Sr₂Cd₃O₅ (Cmmm, #65) / r²SCAN / mass density 6.183 g/cc / average nearest-neighbor distance ⟨dNN⟩ 2.268 Å / cell parameter a 4.406 Å / b-axis lattice constant 21.38 Å / c-axis lattice parameter 3.379 Å / ⟨d⟩ from the Cd site to its 4 NNs 2.188 Å
LaAs2O4Br (P4/mmm) / HSE06 / mass density 5.801 g/cc / average nearest-neighbor distance ⟨dNN⟩ 2.256 Å / cell parameter a 3.707 Å / c-axis lattice parameter 9.013 Å / ⟨d⟩ from the As site to its 4 NNs 2.047 Å
MgHgSi₂Sb₄ (I4̄, #82) / GGA-PBEsol / mass density 5.351 g/cc / average nearest-neighbor distance ⟨dNN⟩ 2.638 Å / cell parameter a 6.318 Å / c-axis lattice parameter 11.95 Å / ⟨d⟩ from the Hg site to its 4 NNs 2.798 Å
Ba₂MnTeO₆ (Fm3̄m, #225), -0.75% isotropic strain within the (001) plane / HSE06 (remark: not the ground state) / mass density 6.667 g/cc / average nearest-neighbor distance ⟨dNN⟩ 2.141 Å / shortest bond length from Mn to its first coordination sphere 2.154 Å / maximum first-shell bond length around manganese 2.211 Å / lattice strain perpendicular to the (001) planes 0.756 %
K₂CdBrCl₃ (Cm, #8) / HSE06 / mass density 2.979 g/cc / average nearest-neighbor distance ⟨dNN⟩ 2.811 Å / cell parameter a 14.23 Å / b-axis lattice constant 4.123 Å / c-axis lattice parameter 8.286 Å / β (conventional cell) 120.2 degrees
Rh₆Cu₃Sn₂Si (Immm, #71) / r²SCAN / mass density 10.72 g/cc / average nearest-neighbor distance ⟨dNN⟩ 2.548 Å / cell parameter a 4.262 Å / b-axis lattice constant 6.120 Å / c-axis lattice parameter 12.75 Å / average bond length from Si to its 8 closest atoms 2.512 Å
GeSn2C3 (P3m1) / r²SCAN / mass density 6.516 g/cc / average nearest-neighbor distance ⟨dNN⟩ 2.082 Å / cell parameter a 3.461 Å / c-axis lattice parameter 17.00 Å / ⟨d⟩ from the Sn site to its 4 NNs 2.153 Å
Hf₃TiC₄ (Cmmm, #65) / r²SCAN / mass density 10.98 g/cc / average nearest-neighbor distance ⟨dNN⟩ 2.269 Å / cell parameter a 6.462 Å / b-axis lattice constant 9.136 Å / c-axis lattice parameter 3.236 Å / ⟨d⟩ from the Ti site to its 6 NNs 2.254 Å
CsLiAuBi (Ama2, #40) / r²SCAN / mass density 6.221 g/cc / average nearest-neighbor distance ⟨dNN⟩ 2.976 Å / cell parameter a 5.841 Å / b-axis lattice constant 7.505 Å / c-axis lattice parameter 13.29 Å / ⟨d⟩ from the Li site to its 2 NNs 2.793 Å
Zr2AsPTeSe (Cm) / r²SCAN / mass density 6.454 g/cc / average nearest-neighbor distance ⟨dNN⟩ 2.698 Å / average bond length from As to its 6 closest atoms 2.773 Å / average bond length from P to its 6 closest atoms 2.724 Å
Ba₂Ga₄Te₅Se₃ (Pm, #6) / HSE06 / mass density 5.041 g/cc / average nearest-neighbor distance ⟨dNN⟩ 2.644 Å / cell parameter a 6.616 Å / b-axis lattice constant 11.97 Å / c-axis lattice parameter 6.689 Å / β (conventional cell) 117.3 degrees
Mg₃Zn₂S₂SeTe₂ (Cm, #8) / r²SCAN / mass density 3.882 g/cc / average nearest-neighbor distance ⟨dNN⟩ 2.469 Å / cell parameter a 14.04 Å / b-axis lattice constant 4.159 Å / c-axis lattice parameter 10.31 Å / β (conventional cell) 121.2 degrees